First-principles data

LaIr2Sb2 [P4/nmm] / r2SCAN / atomic volume 21.9 A^3/atom
TaV2W2Si10 [I4/mmm] / r2SCAN / atomic volume 13.3 A^3/atom
YAgS2 [P2/m] / r2SCAN / shortest Ag–S bond length 2.48 Å / shortest Y–S bond length 2.73 Å
Rb2NaNp3O12 [R-3m] / r2SCAN / DOS effective mass md* of the conduction band 23 m₀ / effective conduction band density of states (300 K) 2.8e+21 cm⁻³ / energy separation between the two lowest conduction bands 0.01 eV / hole mass 7.5 m₀ / m*_DOS,h 8.6 m₀ / effective density of states at the valence band edge at 300 K 6.3e+20 cm⁻³
EuPd3 [Pm-3m] / r2SCAN / compression modulus 113 GPa
Co2Pd8Pt [C2/m] / r2SCAN / E_form -0.02 eV/atom
Ca2Pd5Ga4 [Fmmm] / r2SCAN / E_form -0.75 eV/atom
C15H13BrO5S [P-1] / r²SCAN+rVV10 / EFG Vzz (S) 8.55 ×10²¹ V/m² / EFG asymmetry parameter η at the S site 0.13 / S NQCC (absolute value) 14.3 MHz / highest nuclear quadrupole resonance frequency of sulfur 7.19 MHz / EFG Vzz (Br) 76.3 ×10²¹ V/m² / EFG asymmetry parameter η at the Br site 0.10
Zr3IrAu2Zn3 [P-62m] / r2SCAN / number of 4d electrons per zirconium atom in filled states 3.3 / barycentre of the filled part of the Zr 4d band referenced to the Fermi energy -2.29 eV / number of 5d electrons per iridium atom in filled states 8.2 / barycentre of the filled part of the Ir 5d band referenced to the Fermi energy -2.86 eV / number of 5d electrons per gold atom in filled states 9.5 / barycentre of the filled part of the Au 5d band referenced to the Fermi energy -5.54 eV
Zr4Ni3Rh [Pmm2] / r2SCAN / CIE 1976 lightness 78 / colour parameter a* 0.00 / b* value 4 / C* (CIELAB color) 4
RbK2GdTa2O8 [P-3m1] / r2SCAN / me* 0.54 m₀
TiIr4Zn2Ge [P4/mmm] / r2SCAN / average Ti Bader charge 1.62 e / average Ir Bader charge -0.88 e / average Zn Bader charge 0.59 e / average Ge Bader charge 0.71 e
Zr3InCN [P-3m1] / r2SCAN / Zr 4d partial density of states at the Fermi level per eV per Zr atom 0.66 / In 5s partial density of states at the Fermi level per eV per In atom 0.021 / In 5p partial density of states at the Fermi level per eV per In atom 0.16 / C 2p partial density of states at the Fermi level per eV per C atom 0.038 / N 2p partial density of states at the Fermi level per eV per N atom 0.21
BaSrAu [P3m1] / r²SCAN+rVV10 / average Ba Bader charge 0.93 e / average Sr Bader charge 0.87 e / average Au Bader charge -1.80 e
Y2NiIrSi4 [Amm2] / r2SCAN / ρ × λ (worst axis) 43.8 ×10⁻¹⁶ Ω m²
Ca3YRhO6 [R-3c] / r2SCAN / slope of Eg versus pressure 12.8 meV/GPa / calculated ∂Eg/∂(ln V) -1.59 eV / calculated hydrostatic deformation potential of the lowest direct gap (dE/d ln V) -1.79 eV / bulk modulus of elasticity 125 GPa
Sc6Rh5Au [Cmmm] / r2SCAN / absorption cross section per unit volume of a small sphere in water from 400 to 700 nm 23 μm²/μm³ / absorption cross section per unit volume of a small sphere in water from 700 to 1350 nm 6.5 μm²/μm³
LaB2O4Cl [P-1] / r2SCAN / energy offset between the first and second valence bands 0.33 eV
Na2BeSe2 [Ibam] / r2SCAN / average volume of sodium atoms by Bader partitioning 9.8 Å³ / average volume of beryllium atoms by Bader partitioning 2.4 Å³ / average volume of selenium atoms by Bader partitioning 41.7 Å³
Na4CuTeO6 [C2/c] / r²SCAN+U / mean Cu spin magnetic moment including the spin polarization it induces 1 μB
CeHg2F8 [I-42m] / HSE06 / calculated minimum direct band gap 3.71 eV / calculated band gap with SOC 3.42 eV / calculated SOC-corrected minimum direct gap 3.44 eV
RhGa2Al [Cmcm] / r2SCAN / Rh 4d partial density of states at the Fermi level per eV per Rh atom 0.37 / Ga 4s partial density of states at the Fermi level per eV per Ga atom 0.034 / Ga 4p partial density of states at the Fermi level per eV per Ga atom 0.18 / Al 3p partial density of states at the Fermi level per eV per Al atom 0.14
Hg3AsSe4Br [P63mc] / r²SCAN+rVV10 / me* 0.23 m₀
Y2Sn3 [P4/m] / r2SCAN / shortest Sn–Sn distance 3.01 Å / shortest Y–Sn bond length 3.05 Å
SrPd2Si2 [P4/nmm] / r2SCAN / compression modulus 100 GPa
Ti2NbCu [P4/mmm] / r2SCAN / bare Drude plasma energy 4.02 eV / minimum Drude plasma frequency over polarization directions 3.55 eV / first (lowest) plasmon energy 12.72 eV / −ε1/ε2 at 633 nm 0.17 / solar absorptivity of the opaque material 36 % / light transmittance τv of a 10 nm layer 21 %
Co4Pt5 [I4/mmm] / r2SCAN / absorptive part of the interband relative permittivity at 3 eV 12 / absorptive part of the interband relative permittivity at 5 eV 5.7
Mg3Ga4Ge2 [P-62m] / r2SCAN / number of 4s electrons per gallium atom in filled states 1.2 / barycentre of the filled part of the Ga 4s band referenced to the Fermi energy -6.45 eV / number of 4p electrons per gallium atom in filled states 2.3 / barycentre of the filled part of the Ga 4p band referenced to the Fermi energy -4.34 eV / number of 4s electrons per germanium atom in filled states 1.5 / barycentre of the filled part of the Ge 4s band referenced to the Fermi energy -8.82 eV
TiCrMnIr [F-43m] / r2SCAN / E_form -0.52 eV/atom
TaNbCS2 [P3m1] / r²SCAN+rVV10 / wavelength of the reflectance dip 630 nm / dip reflectivity R_dip 25 %
LaAg2GaSn [P4/nmm] / r2SCAN / plasma frequency ωp 4.69 eV / rms electron group velocity at EF 7.22 ×10⁵ m/s / ρ·λ 16.7 ×10⁻¹⁶ Ω m² / smallest intraband plasma frequency 4.00 eV / maximum plasma frequency 5.00 eV / ρ0λ along the best axis 14.4 ×10⁻¹⁶ Ω m²
Zn2IBr3 [Pmm2] / r²SCAN+rVV10 / electron effective mass along b 0.28 m₀ / effective electron mass in the a direction 0.30 m₀ / electron effective mass along [001] 0.33 m₀